* molybdenum cluster (n = 4) on a bare TiN(100) substrate, no reaction with the surface: r²SCAN+rVV10 (remark: this method missed its lab check) energy of the heaped or upright form less the flat-lying form 2.38 eV
* surface reaction NbF₅* + H* → NbF₄* + HF* on the Si-terminated NbSi₂(10-12) surface: rev-vdW-DF2 (remark: this method missed its lab check; the saddle is only one stage's, and another may be higher; the barrier may be too low, as DFT didn't follow the whole path; DFT didn't follow the whole path) activation barrier with respect to the separately adsorbed reactants 1.79 eV
* CHF₃ on bare tetragonal rutile TiO₂(110), intact molecule, surface coverage 0.87 nm^-2: r²SCAN+rVV10 (remark: not checked against measurements; depends on the slab's thickness) E_ads (negative for stable adsorption) -0.67 eV
* bond scission in a free NbO(OH)₂ molecule to form NbO(OH) and OH: ωB97M-V//ωB97X-D3(BJ) (remark: not checked against measurements) dissociation energy at 0 K 5.33 eV
* gas-phase dissociation Hhfac → CF3C(OH)CHCO + CF3, parent molecule: hexafluoroacetylacetone (enol): r²SCAN-D4//ωB97X-D3(BJ) (remark: not checked against measurements) dissociation energy at 0 K 3.52 eV
* wurtzite-structure Al₀.₇₅Sc₀.₂₅N containing 8.33 at.% magnesium and 8.33 at.% titanium relative to total cations, cell and ions relaxed to zero stress, single Al₂₈Sc₁₂Ti₄Mg₄N₄₈ SQS cell: r²SCAN+rVV10 mean Z*⊥(Mg), perpendicular to c 1.89 e, mean Z*zz of Mg (z ∥ c) 2.06 e, mean Z*⊥(N), perpendicular to c -2.75 e, mean Z*zz of N (z ∥ c) -2.95 e
* Σ35 (513)[11-2] symmetric tilt grain boundary in fcc Rh: RPBE (remark: not checked against measurements) W_sep (work of separation) 3.26 J/m^2
* gas-phase dissociative ionization e⁻ + SiCl2(SMe) → SiCl2⁺ + SMe + 2 e⁻: PBE0-D3(BJ)//ωB97X-D3(BJ) (remark: not checked against measurements) thermodynamic threshold energy at 0 K 11.54 eV
* Zn-for-Ge substitution in suspended single-layer GeSe with puckered (phosphorene-like) structure: r²SCAN+rVV10 (remark: a lower bound, as the guest's own compounds aren't counted; not checked against measurements) defect formation energy in the neutral charge state, Ge-rich limit, hcp Zn reference -0.65 eV, defect formation energy in the neutral charge state, Se-rich limit, hcp Zn reference -0.82 eV
* unsupported 5-cation-layer HfO₂ (101) slab cleaved from the tetragonal P42/nmc phase, indexed using lattice constants 3.6 × 3.6 × 5.2 Å, double-sided O adsorption as peroxo species, +4 O per face per lateral cell of 45 Å²: r²SCAN+rVV10 (remark: not checked against measurements; the film left that phase as it relaxed, and what it became depends on the search; the k-mesh can miss a band edge) ionisation energy I measured to the upper of the slab's two vacuum levels 7.53 eV, ionisation energy on the lower-vacuum-level side 7.40 eV, electron affinity Eea of the termination with the higher vacuum energy 3.99 eV, electron affinity relative to the lower of the film's two vacuum levels 3.86 eV, calculated band gap (counting any surface states) 3.54 eV
* amorphous SiO₂ film surface with an areal OH density of 4.1/nm², reaction O-H* + Hf(MeCp)2Me2 → O-Hf(MeCp)2Me* + CH4 (Hf(MeCp)2Me2 = dimethylbis(methylcyclopentadienyl)hafnium) at a full inhibitor layer of acetic acid (bound by AcOH + OH* → C2H3O2* + H2O; 3.4 per nm²), less one molecule per cell,, in-plane cell area 1.45 nm², pressure of the gas 10 Pa: transition-state theory on HSE06-D3(BJ)//r²SCAN+rVV10 (remark: not checked against measurements; an unconfirmed saddle; one patch of a glass that a learned potential made; the separated products may be too high; the slab has a lower form; with estimated vibrations) log10(net TOF / s⁻¹) at 150 °C, without competing reactions -2.5, log10(net TOF / s⁻¹) at 250 °C, without competing reactions -2.6, log10(net TOF / s⁻¹) at 350 °C, without competing reactions -2.7
* clean molybdenum (110) surface, reaction Hf(NMe2)4 → Hf(NMe2)3* + NMe2* (Hf(NMe2)4 = tetrakis(dimethylamido)hafnium) at a full inhibitor layer of ethanol (bound by EtOH → C2H5O* + ½ H2; 5.9 per nm²), less one molecule per cell,, in-plane cell area 1.54 nm², pressure of the gas 10 Pa: transition-state theory on rev-vdW-DF2//r²SCAN+rVV10 (remark: not checked against measurements; a product has no bond to the surface, and might desorb; the inhibitors move aside, over an unknown barrier; the product can fall back, so it assumes a further step that takes 1 s; the reference layer relaxed to a lower form; with estimated vibrations) log10(net TOF / s⁻¹) at 150 °C, without competing reactions -34.9, log10(net TOF / s⁻¹) at 250 °C, without competing reactions -31.9, log10(net TOF / s⁻¹) at 350 °C, without competing reactions -29.8
* clean ruthenium (0001) surface, reaction Ru(EtCp)2 → C14H17Ru* + H* (by C-H scission; Ru(EtCp)2 = bis(ethylcyclopentadienyl)ruthenium) at a full inhibitor layer of bis(dimethylamino)dimethylsilane (bound by SiMe2(NMe2)2 → SiC6H17N2* + ½ H2; 1.9 per nm²), in-plane cell area 1.57 nm², pressure of the gas 10 Pa: transition-state theory on r²SCAN+rVV10 (remark: not checked against measurements; an unconfirmed saddle; the inhibitors move aside, over an unknown barrier; with estimated vibrations) Arrhenius activation energy of the reaction from the adsorbed state at 250 °C 0.63 eV, base-10 logarithm of the Arrhenius A factor for reaction from the adsorbed precursor state in s⁻¹ at 250 °C 12.8, log10 of the first-order rate constant for reaction of the adsorbed species, in s⁻¹, at 250 °C 6.8, log10 of the reverse rate constant in s⁻¹ at 250 °C 7.8, log10 of the reaction probability at 250 °C -5.0
* bare W(110), reaction FC6H4NH2 → C6H5FN* + H* (by C-H scission), 1.13 nm² cell: optB88-vdW//r²SCAN+rVV10 (remark: r2SCAN+rVV10 missed its lab check on barriers) activation barrier from the adsorbed state 0.92 eV, ETS relative to the separated reactants -1.86 eV
* N₂O/NiAl(110), clean surface, intact molecule, surface coverage 1.08 nm^-2: r²SCAN+rVV10 (remark: at best metastable, as a reacted form is lower in r2SCAN+rVV10) Bader net charge on the adsorbed molecule or its fragments -1.81 e, Φ(with adsorbate) − Φ(without adsorbate) 0.37 eV
* Zn interstitial in hydrogenated amorphous silicon carbonitride (a-SiCN:H, 39 at.% H), charge state +1, EF at midgap, averaged over the lowest-energy site of each cell: DD-PBE0 on r²SCAN geometries (remark: not checked against measurements; the glass is a bond-switching model) incorporation energy relative to an isolated Zn atom 0.90 eV
* corundum (Al₂O₃), H-C pair (Hᵢ–C_{O}), charge state +1: r²SCAN atoms-in-molecules (AIM) charge of one oxygen atom 1.8 Å from the defect's center -1.37 e, avg. Bader charge (2 Al sites, 1.9 Å from defect center) 2.48 e, avg. Bader charge (2 O sites, 2.3 Å from defect center) -1.67 e, atoms-in-molecules (AIM) charge of one aluminum atom 2.4 Å from the defect's center 2.49 e, atoms-in-molecules (AIM) charge of one oxygen atom 2.5 Å from the defect's center -1.67 e, atoms-in-molecules (AIM) charge of one aluminum atom 2.7 Å from the defect's center 2.50 e
* otherwise clean Si₀.₇₅Ge₀.₂₅(001)-2×1 with its in-plane lattice constant fixed to that of Si (strain −1.0%), reaction Cl* + H* → HCl(g) (recombinative desorption) at neighbouring atoms of two dimers in one row (Si-Cl and Ge-H), lateral cell area of 2.36 nm²: HSE06-D3(BJ)//r²SCAN+rVV10 (remark: not checked against measurements; one random arrangement of the alloy) energy of reaction to the separated products 2.10 eV
* F at the Σ3 (112)[1-10] symmetric tilt grain boundary in fcc Al, most stable interstitial site, one solute atom per 0.78 nm²: r²SCAN (remark: this method missed its lab check) dopant or impurity segregation energy, bulk Al substitutional site as zero (negative if trapped) -0.50 eV
* amorphous InGaZnO4 of low density (4.75 g/cm³), Zn atom (bonded to 4 O; 3.54 Å from the defect) at interstitial H (charge -1; as a hydroxyl; nearest metals Zn at 2.4 Å, In at 2.6 Å, In at 2.6 Å, In at 2.9 Å and Zn at 3.2 Å): r²SCAN (remark: such values missed their lab check; a learned potential made the glass; it may ionize in a larger cell; metals trap two of the electrons, and in HSE06 such forms are almost never as stable as charge +1) electric quadrupole interaction constant C_Q(⁶⁷Zn) -21.0 MHz, EFG tensor asymmetry 0.76
* clean Si(001)-2×1 whose outermost atomic layer is Ge, reaction SiH3CH3(g) → SiH2CH3* + H* (dissociative adsorption) at the two atoms of one dimer (bare Ge and bare Ge), lateral cell area of 2.36 nm²: rev-vdW-DF2//r²SCAN+rVV10 (remark: r2SCAN+rVV10 missed its lab check on barriers) activation energy from the adsorbed state 0.71 eV, ETS relative to separated reactants 0.27 eV, reverse barrier height Eb,rev 1.63 eV, Ea,overall (largest energy increase from any state to a later one) 0.71 eV
* gas-phase ligand exchange MoO2(acac)2 + AlH3 → MoH(O)2(acac) + AlH2(acac), acac: acetylacetonate: transition-state theory with Eckart tunneling on r²SCAN-D4//ωB97X-D3(BJ) (remark: not checked against measurements; in ωB97M-V at 300 °C it's limited by collisions, so only an upper bound; overstated, as the saddle lies below the reactants; a second search found a slower path, over a saddle) log10 of the high-pressure-limit rate constant (cm³ molecule⁻¹ s⁻¹) at 100 °C -9.4, log10 of the high-pressure-limit rate constant (cm³ molecule⁻¹ s⁻¹) at 200 °C -9.3, log10 of the high-pressure-limit rate constant (cm³ molecule⁻¹ s⁻¹) at 300 °C -9.3, log10 of the high-pressure-limit rate constant (cm³ molecule⁻¹ s⁻¹) at 400 °C -9.5
* antipolar Pbca-HfO₂ with 9.38% of the host cations replaced by cerium, cell and ions relaxed to zero stress, single Hf₂₉Ce₃O₆₄ SQS cell: HSE06 on r²SCAN+rVV10 geometries (remark: not checked against measurements) highest occupied level relative to that of the polar Pca2_1 phase, aligned at the anions -0.11 eV, conduction band minimum relative to that of the polar Pca21 phase (aligned at the anions) 0.00 eV
* aqueous Si(OH)F₂-OSiH₃ + HF₂⁻ reaction (Si–O cleavage, SiO₂ cluster model), microsolvated by 3 extra waters, 1 mol/L etchant, associative route: DLPNO-CCSD(T)/CBS//B3LYP-D4 plus ωB97M-V/SMD solvation (remark: this method missed its lab check; the change with temperature is unreliable) log₁₀(k_TST/s⁻¹) per bond (80 °C, [etchant] = 1 M) 5.7